SrTcO₃ in P6₃/mmc by DFT-r2SCAN => bulk modulus 132 GPa
Ti₃InO in Cmcm by DFT-r2SCAN => bulk modulus 141 GPa
Mn₄B₆O₁₃ in I-43m by r2SCAN+U => bulk modulus 183 GPa
V₅ReSi₂ in P-4m2 by DFT-r2SCAN => bulk modulus 236 GPa
Li₈Mg₄Hg₃ZnP₈ in Pm by DFT-r2SCAN => bulk modulus 54 GPa
HgCdP4 in C2221 by r2SCAN+rVV10 => bulk modulus 48 GPa
W₂CuGaAl₄ in Pmm2 by DFT-r2SCAN => bulk modulus 168 GPa
MoAlSi in P3₂12 by DFT-r2SCAN => bulk modulus 190 GPa